compound & symmetry & functional & result \\
\hline
GaTl2Zr & I4/mmm & PET-OMAD-S (machine-learned potential) & Hill shear modulus 44.97 GPa; Young's modulus E in the Hill approximation 114.7 GPa; elastic stiffness coefficient c11 134.2 GPa; elastic stiffness coefficient c12 84.40 GPa; elastic stiffness coefficient c13 49.01 GPa; elastic stiffness coefficient c33 136.7 GPa \\
CdMgTe6Zn4 & P3m1 & PET-OMAD-S (machine-learned potential) & Hill shear modulus 18.49 GPa; Young's modulus E in the Hill approximation 48.65 GPa; elastic stiffness coefficient c11 68.90 GPa; elastic stiffness coefficient c12 33.83 GPa; elastic stiffness coefficient c13 25.87 GPa; elastic stiffness coefficient c33 87.46 GPa \\
Ga3InP2Sb2 & C2 & PET-OMat-S (machine-learned potential) & Hill shear modulus 33.17 GPa; Young's modulus E in the Hill approximation 82.57 GPa; highest phonon frequency at q = 0 for the cell used in the calculation 329.2 1/cm; mixing energy relative to In2PSb and Ga2PSb in the I-42d structure 8.741 meV per atom; VRH Poisson's ratio 0.245; Vickers hardness predicted by an empirical model 5.009 GPa \\
Hg3SSe2 & P31m & PBEsol & Hill shear modulus 14.38 GPa; Young's modulus E in the Hill approximation 39.59 GPa; elastic stiffness coefficient c11 74.05 GPa; elastic stiffness coefficient c12 47.13 GPa; elastic stiffness coefficient c13 38.73 GPa; elastic stiffness coefficient c33 85.57 GPa \\
Cd3Mg3Se5Te & P3m1 & vdW-DF2 & Hill shear modulus 14.10 GPa; Young's modulus E in the Hill approximation 37.65 GPa; elastic stiffness coefficient c11 58.32 GPa; elastic stiffness coefficient c12 30.27 GPa; elastic stiffness coefficient c13 24.75 GPa; elastic stiffness coefficient c33 67.26 GPa \\
MgNOY & Pmc21 & PBEsol & Hill shear modulus 42.26 GPa; Young's modulus E in the Hill approximation 113.3 GPa; VRH Poisson's ratio 0.340; longitudinal wave velocity of the polycrystalline aggregate 6.448 km s⁻¹; speed of sound (shear waves, polycrystal) 3.175 km s⁻¹ \\
AgCs2I & P4/mmm & SevenNet-l3i5 (machine-learned potential) & Hill shear modulus 4.73 GPa; Young's modulus E in the Hill approximation 12.46 GPa; elastic stiffness coefficient c11 17.71 GPa; elastic stiffness coefficient c12 6.64 GPa; elastic stiffness coefficient c13 7.08 GPa; elastic stiffness coefficient c33 26.41 GPa \\
KMgSb & P4/nmm & PET-OMAD-S (machine-learned potential) & Hill shear modulus 14.50 GPa; Young's modulus E in the Hill approximation 35.96 GPa; elastic stiffness coefficient c11 50.95 GPa; elastic stiffness coefficient c12 9.32 GPa; elastic stiffness coefficient c13 13.26 GPa; elastic stiffness coefficient c33 35.37 GPa \\
H6PdRb2 & Fm-3m & LDA & Hill shear modulus 7.80 GPa; Young's modulus E in the Hill approximation 20.48 GPa; elastic stiffness coefficient c11 28.02 GPa; elastic stiffness coefficient c12 13.37 GPa; elastic stiffness coefficient c44 8.13 GPa \\
K2BaSnI6 & R3 & MACE-MPA-0 (machine-learned potential) & Hill shear modulus 4.18 GPa; Young's modulus E in the Hill approximation 11.38 GPa; elastic stiffness coefficient c11 19.94 GPa; elastic stiffness coefficient c12 11.02 GPa; elastic stiffness coefficient c13 11.60 GPa; elastic stiffness coefficient c33 15.27 GPa \\
Ta3AsP2 & Fdd2 & GAM & Hill shear modulus 125.7 GPa; Young's modulus E in the Hill approximation 314.1 GPa; highest phonon frequency at q = 0 for the cell used in the calculation 434.5 1/cm; VRH Poisson's ratio 0.249; longitudinal wave velocity of the polycrystalline aggregate 5.547 km s⁻¹; speed of sound (shear waves, polycrystal) 3.206 km s⁻¹ \\
Ca2Mg4PdPt3 & Amm2 & PET-OMat-S (machine-learned potential) & Hill shear modulus 22.86 GPa; Young's modulus E in the Hill approximation 61.76 GPa; highest phonon frequency at q = 0 for the cell used in the calculation 330.8 1/cm; mixing energy relative to CaMg2Pt2 and CaMg2Pd2 in the I4/mmm structure 0.464 meV per atom; VRH Poisson's ratio 0.351; longitudinal wave velocity of the polycrystalline aggregate 3.813 km s⁻¹ \\
BaSr2Pb3Se5S & P1 & PET-MAD-S 1.6 (machine-learned potential) & Hill shear modulus 27.12 GPa; Young's modulus E in the Hill approximation 67.88 GPa; highest phonon frequency at q = 0 for the cell used in the calculation 189.9 1/cm; mixing energy relative to BaSr2Pb3S6 and BaSr2Pb3Se6 in the C2/m structure 3.226 meV per atom; VRH Poisson's ratio 0.252; longitudinal wave velocity of the polycrystalline aggregate 3.648 km s⁻¹ \\
As4HgIn4Se & R3m & PET-MAD-S 1.6 (machine-learned potential) & Hill shear modulus 21.20 GPa; Young's modulus E in the Hill approximation 56.21 GPa; elastic stiffness coefficient c11 86.51 GPa; elastic stiffness coefficient c12 37.98 GPa; elastic stiffness coefficient c13 34.69 GPa; elastic stiffness coefficient c33 95.90 GPa \\
La3YAl4S12 & Pm & MACE-MPA-0 (machine-learned potential) & Hill shear modulus 32.80 GPa; Young's modulus E in the Hill approximation 86.16 GPa; VRH Poisson's ratio 0.314; longitudinal wave velocity of the polycrystalline aggregate 5.458 km s⁻¹; speed of sound (shear waves, polycrystal) 2.844 km s⁻¹; θD from elastic constants 346.5 K \\
AlN6Sc2Y3 & P4/mmm & PBEsol & Hill shear modulus 137.4 GPa; Young's modulus E in the Hill approximation 330.6 GPa; elastic stiffness coefficient c11 367.0 GPa; elastic stiffness coefficient c12 85.85 GPa; elastic stiffness coefficient c13 97.94 GPa; elastic stiffness coefficient c33 368.8 GPa \\
AlInO3 & R-3 & PET-OMAD-S (machine-learned potential) & Hill shear modulus 92.89 GPa; Young's modulus E in the Hill approximation 240.1 GPa; elastic stiffness coefficient c11 344.9 GPa; elastic stiffness coefficient c12 147.9 GPa; elastic stiffness coefficient c13 111.4 GPa; elastic stiffness coefficient c33 312.7 GPa \\
Ba2GaAl & R3m & PBEsol & Hill shear modulus 9.30 GPa; Young's modulus E in the Hill approximation 23.88 GPa; elastic stiffness coefficient c11 55.72 GPa; elastic stiffness coefficient c12 13.29 GPa; elastic stiffness coefficient c13 3.38 GPa; elastic stiffness coefficient c33 27.53 GPa \\
InGaV2O8 & C2/m & PBEsol & Hill shear modulus 49.89 GPa; Young's modulus E in the Hill approximation 126.8 GPa; VRH Poisson's ratio 0.271; longitudinal wave velocity of the polycrystalline aggregate 5.882 km s⁻¹; speed of sound (shear waves, polycrystal) 3.297 km s⁻¹ \\
CdIn2SnN4 & I-42m & PET-OMat-S (machine-learned potential) & Hill shear modulus 52.67 GPa; Young's modulus E in the Hill approximation 137.5 GPa; elastic stiffness coefficient c11 159.0 GPa; elastic stiffness coefficient c12 97.05 GPa; elastic stiffness coefficient c13 97.10 GPa; elastic stiffness coefficient c33 156.8 GPa \\
In3Al2AsSb4 & R3m & PBEsol & Hill shear modulus 24.05 GPa; Young's modulus E in the Hill approximation 61.98 GPa; elastic stiffness coefficient c11 84.99 GPa; elastic stiffness coefficient c12 33.38 GPa; elastic stiffness coefficient c13 27.64 GPa; elastic stiffness coefficient c33 92.35 GPa \\
CGaLa3 & Pm-3m & PET-OMat-S (machine-learned potential) & Hill shear modulus 33.23 GPa; Young's modulus E in the Hill approximation 82.99 GPa; elastic stiffness coefficient c11 106.0 GPa; elastic stiffness coefficient c12 29.54 GPa; elastic stiffness coefficient c44 30.27 GPa; VRH Poisson's ratio 0.249 \\
Hg4SeTe3 & Amm2 & PBEsol & Hill shear modulus 13.74 GPa; Young's modulus E in the Hill approximation 37.32 GPa; VRH Poisson's ratio 0.358; longitudinal wave velocity of the polycrystalline aggregate 2.797 km s⁻¹; speed of sound (shear waves, polycrystal) 1.316 km s⁻¹; θD from elastic constants 137.4 K \\
TaPtCu & P-6m2 & EAM (force field) & Hill shear modulus 36.61 GPa; Young's modulus E in the Hill approximation 101.9 GPa; elastic stiffness coefficient c11 205.5 GPa; elastic stiffness coefficient c12 136.3 GPa; elastic stiffness coefficient c13 105.0 GPa; elastic stiffness coefficient c33 329.2 GPa \\